Computed values

single Ni adatom on bare rutile TiO2(110), unreacted adsorbed state / rev-vdW-DF2 (remark: the same calculation in r2SCAN+rVV10 missed its lab check; the program warned about an electronic state; depends on the slab's thickness) / adsorption energy relative to the isolated gas-phase atom (positive = exothermic) 2.75 eV
single W adatom on hydroxylated monoclinic HfO2(-111), with 2.3 terminal OH and 2.3 bridging OH per nm², unreacted adsorbed state / rev-vdW-DF2 (remark: the same calculation in r2SCAN+rVV10 missed its lab check; rests on an intact structure that is metastable against reacting with the surface) / adsorption energy relative to the isolated gas-phase atom (positive = exothermic) 2.69 eV
single Sn adatom on 4H-SiC(0001), with one H on each top Si atom, unreacted adsorbed state / PBEsol (remark: the same calculation in r2SCAN+rVV10 missed its lab check; the program warned about an electronic state) / adsorption energy relative to the isolated gas-phase atom (positive = exothermic) 0.50 eV
single Pd adatom on clean RuO₂(110), unreacted adsorbed state / r²SCAN+rVV10 (remark: this method missed its lab check; the slab's magnetism may be an artefact) / adsorption energy relative to the isolated gas-phase atom (positive = exothermic) 2.61 eV
zinc adatom on tantalum (110), unreacted adsorbed state / PBEsol (remark: the same calculation in r2SCAN+rVV10 missed its lab check) / adsorption energy relative to the isolated gas-phase atom (positive = exothermic) 1.79 eV
one niobium atom adsorbed on a 1T-phase SnS₂ monolayer, allowing chemical reaction with the surface / rev-vdW-DF2 (remark: the same calculation in r2SCAN+rVV10 missed its lab check; it reacts with the surface, and a lower structure may well be missing; the program warned about an electronic state) / adsorption energy relative to the isolated gas-phase atom (positive = exothermic) 6.72 eV
isolated Sb adatom on H-terminated Si(100)-(2×1) (one H per dimer atom), unreacted adsorbed state / r²SCAN+rVV10 (remark: this method missed its lab check; rests on an intact structure that is metastable against reacting with the surface) / adsorption energy relative to the isolated gas-phase atom (positive = exothermic) 0.22 eV
single Ti adatom on monolayer MoSe₂, unreacted adsorbed state / HSE06+D3(BJ)//r²SCAN+rVV10 (remark: the same calculation in r2SCAN+rVV10 missed its lab check) / adsorption energy relative to the isolated gas-phase atom (positive = exothermic) 2.03 eV
single Ni adatom on clean TiC(100), unreacted adsorbed state / r²SCAN+rVV10 (remark: this method missed its lab check) / adsorption energy relative to the isolated gas-phase atom (positive = exothermic) 3.26 eV
single Mg adatom on monolayer MoTe₂, unreacted adsorbed state / r²SCAN+rVV10 (remark: this method missed its lab check) / adsorption energy relative to the isolated gas-phase atom (positive = exothermic) 0.35 eV
single Re adatom on monolayer WS₂, unreacted adsorbed state / PBEsol (remark: the same calculation in r2SCAN+rVV10 missed its lab check; the intact adatom is only metastable) / adsorption energy relative to the isolated gas-phase atom (positive = exothermic) 2.02 eV
magnesium adatom on copper (100), unreacted adsorbed state / r²SCAN+rVV10 (remark: this method missed its lab check) / adsorption energy relative to the isolated gas-phase atom (positive = exothermic) 2.04 eV